Calculated properties

* K2ScTlBr6 [#146], neutral neon interstitial defect, 30-atom supercell: HSE06 (remark: doubtful: the cells may differ in a second way, such as a distortion that only some of them made, so their differences needn't come from the stated change) computed largest spacing between adjacent energy levels near the Fermi level 4.003 eV, computed energy gap between occupied and unoccupied states 4.003 eV
* LaIr2B2N [#139], lead on the iridium site, on 1 of 10 sublattice sites: PET-OMat-S (machine-learned potential) substitution energy E_sub 4.18 eV
* YAgSi [Pnma]: PET-MAD-S 1.6 (machine-learned potential) average volume per atom 20.0 Å3/atom
* Sr2Pd4ZnSi3 [#115]: HSE06 compression modulus 98 GPa
* BaAlAsPO8 [P3m1]: r2SCAN E_f -2.36 eV/atom
* Ta8Pd, slab cut parallel to the (100) plane, thickness ≈ 10 Å, Nb substituted for the outermost Ta: HSE06 electronic DOS in a window of about ±0.2 eV centered on the Fermi energy 0.719 states/eV per atom
* ScMnFeB2 [#119], chlorine on the boron site, x_Cl = 25%: PBEsol+DMFT largest long-lived d-shell local moment in the paramagnetic state 1.623 μB, instantaneous d-shell moment (maximum over sites) 2.402 μB
* Sb2Se2Te [#166], aluminum on the antimony site, on 1 of 26 sublattice sites: PBE0 computed largest spacing between adjacent energy levels near the Fermi level 1.532 eV, computed energy gap between occupied and unoccupied states 1.532 eV
* MgSnIn4S8 [#160], neutral sulfur vacancy defect (next to 2 In, 1 Mg and 1 Sn), 28-atom supercell: r2SCAN (remark: doubtful: the average over energy may be far from the value at the Fermi level itself, and can even change the other way) electronic DOS in a window of about ±0.4 eV centered on the Fermi energy 0.035 states/eV per atom
* Ba3AlO [#221]: HSE06 E_f -1.09 eV/atom
* YIn5O9 [#8]: LDA computed bandgap energy 1.16 eV
* NiHg4 [#229]: HISS electronic DOS in a window of about ±0.4 eV centered on the Fermi energy 0.225 states/eV per atom